Calculated properties

* B<sub>3</sub>N<sub>2</sub>P in I-4m2: PET-OMat-S (machine-learned potential) mean atomic volume 7.7 Å³ per atom
* KAg<sub>2</sub>PO<sub>3</sub>S in Cm, in the KNa<sub>2</sub>PO<sub>3</sub>S lattice: r²SCAN ⟨d<sub>NN</sub>⟩ 1.962 Å, average nearest-neighbor distance at the 3-coordinate Ag site 2.387 Å